* ruthenium metal (P63/mmc, No. 194), foreign Mn atom on the (0001) crystal face, unreconstructed, with the A step (close-packed, with a square microfacet), on the vicinal (01-19) surface with terraces 10.5 Å wide on average, between A and B steps in turn, one Mn per 8.1 Å of step, with Mn as an adatom on the terrace, in an fcc hollow: DFT-PBEsol (remark: not checked against measurements; on a coarse k-mesh) energy above its best site as an adatom on the terrace 0.16 eV
* Pt (Fm-3m), solute Co on the (111) surface, unreconstructed, with the B step (close-packed, with a triangular microfacet), on the vicinal (332) surface with terraces 12.8 Å wide, one Co per 8.3 Å of step, with Co as an adatom on the terrace, in an hcp hollow: DFT-PBEsol (remark: not checked against measurements; on a coarse k-mesh) energy above its best site as an adatom on the terrace 0.01 eV